sinoite (disilicon dinitride oxide), Zn_Si defect, charge +1, spin 3/2, about C1 symmetry by HSE06 (remark: not fully relaxed) -> sum of N atomic spin populations 2.73 electrons, sum of O atomic spin populations 0.22 electrons, sum of Si atomic spin populations 0.01 electrons, sum of Zn atomic spin populations 0.04 electrons
beta-trisilicon tetranitride (P6₃/m), Ti_Si-V_N associate, charge -3, spin 1, on the N site with 3 Si at a mean 1.74 Å, about Cs symmetry by DD-PBE0 on HSE06 geometries (remark: the ground state is unsure) -> sum of N atomic spin populations 0.32 electrons, sum of Si atomic spin populations 0.39 electrons, sum of Ti atomic spin populations 1.29 electrons
cassiterite (tin(IV) oxide), N_O defect, charge +3, spin 1, about C1 symmetry by r²SCAN on HSE06 geometries (remark: this charge is never the stable one) -> sum of N atomic spin populations 1.22 electrons, sum of O atomic spin populations 0.73 electrons, sum of Sn atomic spin populations 0.05 electrons
α-quartz silicon(IV) oxide, N_O-P_Si associate, charge -1, spin 1/2, about C1 symmetry by HSE06 (remark: this charge is never the stable one) -> sum of N atomic spin populations 0.05 electrons, sum of O atomic spin populations 0.45 electrons, sum of P atomic spin populations 0.49 electrons, sum of Si atomic spin populations 0.02 electrons